- amorphous multicomponent oxide with In, Ga and Zn cations in a mole ratio of 5:1:6, nearest metal to an H on metal at an O vacancy holding one H (charge -1; with two electrons trapped on metals): LAK ΔSCF on r2SCAN geometries (remark: not checked against measurements; a learned potential made the glass; most sites may ionize in a larger cell; some sites aren't minima in HSE06; some sites include a lasting rearrangement of the glass; most sites are probably less stable than at charge +1) scatter (1σ) of the core-level Ga 2p binding-energy shift (over 4 sites where that is Ga) 0.31 eV
- low-density a-InGaZnO₄ (ρ = 5.24 g/cm³), In atom (neighbours O at 2.10, 2.12, 2.15, 2.23, 2.29 and 2.38 Å; nearest metal Zn at 3.14 Å), undefected host, quenched structure no. 5: HSE06 ΔSCF on r2SCAN geometries (remark: not checked against measurements; a learned potential made the glass) core-level In 3d binding-energy shift (relative to its element's mean in the defect-free film) -0.09 eV
- Mo (110), bare, inhibitor layer of phenol (bound by phenol → C6H5O* + ½ H2), 1.54 nm² supercell: rev-vdW-DF2//r2SCAN+rVV10 (remark: r2SCAN+rVV10 missed its lab check on layers' densities and losses) reaction energy per added molecule (from 0 to 0.7 per nm²) -3.04 eV, reaction energy per added molecule (from 0.7 to 1.3 per nm²) -3.04 eV, reaction energy per added molecule (from 1.3 to 2 per nm²) -3.61 eV, reaction energy per added molecule (from 2 to 2.6 per nm²) -2.71 eV
- wurtzite AlN with Zn on 4.17% of the cation sites and Ge on 4.17% of the cation sites, stress-free, one quasi-random Al44Zn2Ge2N48 cell, single domain: r2SCAN+rVV10 (remark: not checked against measurements) piezoelectric constant e33 1.43 C/m², piezoelectric constant e31 -0.58 C/m², piezoelectric constant e15 -0.32 C/m², piezoelectric constant e31,f of a clamped film -0.97 C/m²